PBEsol run on trigonal Ti₆AlSn (space group No. 164) finished: energy of formation = -0.32 eV per atom
r²SCAN run on rhombohedral K₄BeP₂ (space group No. 166) finished: energy of formation = -0.52 eV per atom
HSE06 run on monoclinic Fe₃Si₄ (space group No. 12) (remark: doubtful: it includes the strain energy of another functional's geometry) finished: energy of formation = 0.04 eV per atom
r²SCAN run on monoclinic In₂MnZr₂S₆ (space group No. 12) (remark: not the ground state) finished: energy of formation = -1.30 eV per atom